Simulation summary

Crystal & System & Method & Remark & Result \\
\hline
gas-phase reaction LaCp3(PH3) → LaCp3 + PH3 & - & a collision-limit estimate on ωB97M-V//PBE0-D3(BJ) & not checked against measurements & log10 of an upper bound on the high-pressure rate constant in s⁻¹ (200 °C) 12.0; log10 of an upper bound on the high-pressure rate constant in s⁻¹ (300 °C) 12.9 \\
gas-phase reaction ZnCl2(C2H4) → ZnCl2 + C2H4 & - & a collision-limit estimate on ωB97M(2)//PBE0-D3(BJ) & not checked against measurements; a ligand is only loosely held; at the collision or kT/h limit & log10 of an upper bound on the high-pressure rate constant in s⁻¹ (300 °C) 13.1; log10 of an upper bound on the high-pressure rate constant in s⁻¹ (400 °C) 13.1 \\
the gas-phase reaction LaCl2 → LaCl + Cl & - & a collision-limit estimate on ωB97M(2)//PBE0-D3(BJ) & not checked against measurements; a ground state's spin is unsure & log10 of an upper bound on the high-pressure rate constant in s⁻¹ (200 °C) -40.0; log10 of an upper bound on the high-pressure rate constant in s⁻¹ (300 °C) -30.3; log10 of an upper bound on the high-pressure rate constant in s⁻¹ (400 °C) -23.5 \\
gas-phase reaction ReCp(vtms)(CO)2 → ReCp(vtms)(CO) + CO & vtms: vinyltrimethylsilane & a collision-limit estimate on ωB97M(2)//PBE0-D3(BJ) & not checked against measurements & log10 of an upper bound on the high-pressure rate constant in s⁻¹ (200 °C) -5.8; log10 of an upper bound on the high-pressure rate constant in s⁻¹ (300 °C) -1.7; log10 of an upper bound on the high-pressure rate constant in s⁻¹ (400 °C) 1.1 \\
gas-phase reaction Zn(dmamp)2 → Zn(dmamp) + dmamp & dmamp: 1-dimethylamino-2-methyl-2-propoxo & a collision-limit estimate on ωB97M-V//PBE0-D3(BJ) & not checked against measurements & log10 of an upper bound on the high-pressure rate constant in s⁻¹ (200 °C) -24.5; log10 of an upper bound on the high-pressure rate constant in s⁻¹ (300 °C) -16.3; log10 of an upper bound on the high-pressure rate constant in s⁻¹ (400 °C) -10.6 \\
gas-phase reaction CoCp(CO)(PF3) → CoCp(CO) + PF3 & - & a collision-limit estimate on PBE0-D3(BJ) & not checked against measurements & log10 of an upper bound on the high-pressure rate constant in s⁻¹ (200 °C) 6.4; log10 of an upper bound on the high-pressure rate constant in s⁻¹ (300 °C) 8.8; log10 of an upper bound on the high-pressure rate constant in s⁻¹ (400 °C) 10.4 \\
gas-phase reaction GeCl2(NHMe2) → GeCl2 + HNMe2 & - & a collision-limit estimate on ωB97M(2)//PBE0-D3(BJ) & not checked against measurements & log10 of an upper bound on the high-pressure rate constant in s⁻¹ (200 °C) 5.9; log10 of an upper bound on the high-pressure rate constant in s⁻¹ (300 °C) 8.1; log10 of an upper bound on the high-pressure rate constant in s⁻¹ (400 °C) 9.6 \\
gas-phase reaction Be(OiPr)2 → Be(OiPr) + OiPr & - & a collision-limit estimate on r2SCAN-D4//PBE0-D3(BJ) & not checked against measurements & log10 of an upper bound on the high-pressure rate constant in s⁻¹ (200 °C) -34.4; log10 of an upper bound on the high-pressure rate constant in s⁻¹ (300 °C) -25.0; log10 of an upper bound on the high-pressure rate constant in s⁻¹ (400 °C) -18.4 \\
the gas-phase reaction AgEt → Ag + Et & - & a collision-limit estimate on r2SCAN-D4//PBE0-D3(BJ) & not checked against measurements & log10 of an upper bound on the high-pressure rate constant in s⁻¹ (200 °C) -0.1; log10 of an upper bound on the high-pressure rate constant in s⁻¹ (300 °C) 2.8; log10 of an upper bound on the high-pressure rate constant in s⁻¹ (400 °C) 4.9 \\
gas-phase reaction PI3 → PI2 + I & - & a collision-limit estimate on r2SCAN-D4//PBE0-D3(BJ) & not checked against measurements & log10 of an upper bound on the high-pressure rate constant in s⁻¹ (200 °C) -2.3; log10 of an upper bound on the high-pressure rate constant in s⁻¹ (300 °C) 1.1; log10 of an upper bound on the high-pressure rate constant in s⁻¹ (400 °C) 3.4 \\
gas-phase reaction SbMe2 → SbMe + Me & - & a collision-limit estimate on ωB97M-V//PBE0-D3(BJ) & not checked against measurements & log10 of an upper bound on the high-pressure rate constant in s⁻¹ (200 °C) -7.7; log10 of an upper bound on the high-pressure rate constant in s⁻¹ (300 °C) -3.3; log10 of an upper bound on the high-pressure rate constant in s⁻¹ (400 °C) -0.3 \\
the gas-phase reaction Ti(OH)3 → Ti(OH)2 + OH & - & a collision-limit estimate on ωB97M(2)//PBE0-D3(BJ) & not checked against measurements & log10 of an upper bound on the high-pressure rate constant in s⁻¹ (200 °C) -37.7; log10 of an upper bound on the high-pressure rate constant in s⁻¹ (300 °C) -28.2; log10 of an upper bound on the high-pressure rate constant in s⁻¹ (400 °C) -21.6 \\
gas-phase reaction TiCp(OiPr)3 → TiCp(OiPr)2 + OiPr & - & a collision-limit estimate on ωB97M(2)//PBE0-D3(BJ) & not checked against measurements & log10 of an upper bound on the high-pressure rate constant in s⁻¹ (200 °C) -21.0; log10 of an upper bound on the high-pressure rate constant in s⁻¹ (300 °C) -13.8; log10 of an upper bound on the high-pressure rate constant in s⁻¹ (400 °C) -8.7 \\
gas-phase reaction Zr(SMe)4 → Zr(SMe)3 + SMe & - & a collision-limit estimate on r2SCAN-D4//PBE0-D3(BJ) & not checked against measurements & log10 of an upper bound on the high-pressure rate constant in s⁻¹ (200 °C) -19.8; log10 of an upper bound on the high-pressure rate constant in s⁻¹ (300 °C) -13.1; log10 of an upper bound on the high-pressure rate constant in s⁻¹ (400 °C) -8.3 \\
gas-phase reaction SnCl3(NEtMe) → SnCl2(NEtMe) + Cl & - & a collision-limit estimate on ωB97M(2)//PBE0-D3(BJ) & not checked against measurements & log10 of an upper bound on the high-pressure rate constant in s⁻¹ (200 °C) -18.9; log10 of an upper bound on the high-pressure rate constant in s⁻¹ (300 °C) -12.5; log10 of an upper bound on the high-pressure rate constant in s⁻¹ (400 °C) -8.1 \\
gas-phase reaction [ScF3]2 → 2 ScF3 & - & a collision-limit estimate on ωB97M-V//PBE0-D3(BJ) & not checked against measurements & log10 of an upper bound on the high-pressure rate constant in s⁻¹ (200 °C) -7.9; log10 of an upper bound on the high-pressure rate constant in s⁻¹ (300 °C) -3.4; log10 of an upper bound on the high-pressure rate constant in s⁻¹ (400 °C) -0.2 \\
gas-phase reaction ScCp2(OMe) → ScCp2 + OMe & - & a collision-limit estimate on r2SCAN-D4//PBE0-D3(BJ) & not checked against measurements & log10 of an upper bound on the high-pressure rate constant in s⁻¹ (200 °C) -27.7; log10 of an upper bound on the high-pressure rate constant in s⁻¹ (300 °C) -19.5; log10 of an upper bound on the high-pressure rate constant in s⁻¹ (400 °C) -13.8 \\
the gas-phase reaction InMe2(NiPr2) → InMe2 + NiPr2 & - & a collision-limit estimate on PBE0-D3(BJ) & not checked against measurements & log10 of an upper bound on the high-pressure rate constant in s⁻¹ (200 °C) -6.8; log10 of an upper bound on the high-pressure rate constant in s⁻¹ (300 °C) -2.1; log10 of an upper bound on the high-pressure rate constant in s⁻¹ (400 °C) 1.2 \\
gas-phase reaction VI3 → VI2 + I & - & a collision-limit estimate on ωB97M(2)//PBE0-D3(BJ) & not checked against measurements & log10 of an upper bound on the high-pressure rate constant in s⁻¹ (200 °C) -7.4; log10 of an upper bound on the high-pressure rate constant in s⁻¹ (300 °C) -3.3; log10 of an upper bound on the high-pressure rate constant in s⁻¹ (400 °C) -0.5 \\
the gas-phase reaction VO(NEtMe)3 → VO(NEtMe)2 + NEtMe & - & a collision-limit estimate on ωB97M(2)//PBE0-D3(BJ) & not checked against measurements & log10 of an upper bound on the high-pressure rate constant in s⁻¹ (200 °C) -13.2; log10 of an upper bound on the high-pressure rate constant in s⁻¹ (300 °C) -7.2; log10 of an upper bound on the high-pressure rate constant in s⁻¹ (400 °C) -3.0 \\
the gas-phase reaction Hf(iPr)Cl3 → HfCl3 + iPr & - & a collision-limit estimate on CCSD(T)//PBE0-D3(BJ) & not checked against measurements & log10 of an upper bound on the high-pressure rate constant in s⁻¹ (200 °C) -12.8; log10 of an upper bound on the high-pressure rate constant in s⁻¹ (300 °C) -7.2; log10 of an upper bound on the high-pressure rate constant in s⁻¹ (400 °C) -3.4 \\
gas-phase reaction Cu(hfac)(C2Me2) → Cu(hfac) + butyne & C2Me2: 2-butyne, butyne: 2-butyne, hfac: hexafluoroacetylacetonato & a collision-limit estimate on ωB97M(2)//PBE0-D3(BJ) & not checked against measurements & log10 of an upper bound on the high-pressure rate constant in s⁻¹ (200 °C) -1.7; log10 of an upper bound on the high-pressure rate constant in s⁻¹ (300 °C) 1.9; log10 of an upper bound on the high-pressure rate constant in s⁻¹ (400 °C) 4.4 \\
the gas-phase reaction ZnCl(NEtMe) → ZnCl + NEtMe & - & a collision-limit estimate on PBE0-D3(BJ) & not checked against measurements & log10 of an upper bound on the high-pressure rate constant in s⁻¹ (200 °C) -10.9; log10 of an upper bound on the high-pressure rate constant in s⁻¹ (300 °C) -5.7; log10 of an upper bound on the high-pressure rate constant in s⁻¹ (400 °C) -2.1 \\
gas-phase reaction MoF5(NH2) → MoF5 + NH2 & - & a collision-limit estimate on r2SCAN-D4//PBE0-D3(BJ) & not checked against measurements & log10 of an upper bound on the high-pressure rate constant in s⁻¹ (200 °C) -7.4; log10 of an upper bound on the high-pressure rate constant in s⁻¹ (300 °C) -2.8; log10 of an upper bound on the high-pressure rate constant in s⁻¹ (400 °C) 0.4 \\
gas-phase reaction Hf(CH2tBu)Cl3 → HfCl3 + CH2tBu & - & a collision-limit estimate on CCSD(T)//PBE0-D3(BJ) & not checked against measurements & log10 of an upper bound on the high-pressure rate constant in s⁻¹ (200 °C) -14.6; log10 of an upper bound on the high-pressure rate constant in s⁻¹ (300 °C) -8.6; log10 of an upper bound on the high-pressure rate constant in s⁻¹ (400 °C) -4.4 \\
the gas-phase reaction Hf(iBu)(NMe2)3 → Hf(NMe2)3 + iBu & - & a collision-limit estimate on r2SCAN-D4//PBE0-D3(BJ) & not checked against measurements & log10 of an upper bound on the high-pressure rate constant in s⁻¹ (200 °C) -11.8; log10 of an upper bound on the high-pressure rate constant in s⁻¹ (300 °C) -6.2; log10 of an upper bound on the high-pressure rate constant in s⁻¹ (400 °C) -2.2 \\
gas-phase reaction Ru(hfac)2(CO)2 → Ru(hfac)(CO)2 + hfac & hfac: hexafluoroacetylacetonato & a collision-limit estimate on ωB97M(2)//PBE0-D3(BJ) & not checked against measurements & log10 of an upper bound on the high-pressure rate constant in s⁻¹ (200 °C) -17.7; log10 of an upper bound on the high-pressure rate constant in s⁻¹ (300 °C) -10.7; log10 of an upper bound on the high-pressure rate constant in s⁻¹ (400 °C) -5.8 \\
the gas-phase reaction PdMe2(cod) → PdMe2 + cod & cod: 1,5-cyclooctadiene & a collision-limit estimate on ωB97M(2)//PBE0-D3(BJ) & not checked against measurements & log10 of an upper bound on the high-pressure rate constant in s⁻¹ (200 °C) -0.6; log10 of an upper bound on the high-pressure rate constant in s⁻¹ (300 °C) 2.9; log10 of an upper bound on the high-pressure rate constant in s⁻¹ (400 °C) 5.3 \\
gas-phase reaction BFCl2 → BCl2 + F & - & a collision-limit estimate on ωB97M-V//PBE0-D3(BJ) & not checked against measurements & log10 of an upper bound on the high-pressure rate constant in s⁻¹ (200 °C) -59.4; log10 of an upper bound on the high-pressure rate constant in s⁻¹ (300 °C) -46.0; log10 of an upper bound on the high-pressure rate constant in s⁻¹ (400 °C) -36.6 \\
gas-phase reaction B(CH2tBu)Cl2 → BCl2 + CH2tBu & - & a collision-limit estimate on CCSD(T)//PBE0-D3(BJ) & not checked against measurements & log10 of an upper bound on the high-pressure rate constant in s⁻¹ (200 °C) -26.8; log10 of an upper bound on the high-pressure rate constant in s⁻¹ (300 °C) -18.5; log10 of an upper bound on the high-pressure rate constant in s⁻¹ (400 °C) -12.7 \\
gas-phase reaction SI → S + I & - & a collision-limit estimate on ωB97M(2)//PBE0-D3(BJ) & not checked against measurements; spin-orbit coupling is treated only roughly & log10 of an upper bound on the high-pressure rate constant in s⁻¹ (200 °C) -8.3; log10 of an upper bound on the high-pressure rate constant in s⁻¹ (300 °C) -4.2; log10 of an upper bound on the high-pressure rate constant in s⁻¹ (400 °C) -1.4 \\
gas-phase reaction In(SiCl3)Cl2 → InCl2 + SiCl3 & - & a collision-limit estimate on PBE0-D3(BJ) & not checked against measurements & log10 of an upper bound on the high-pressure rate constant in s⁻¹ (200 °C) -7.1; log10 of an upper bound on the high-pressure rate constant in s⁻¹ (300 °C) -2.5; log10 of an upper bound on the high-pressure rate constant in s⁻¹ (400 °C) 0.7 \\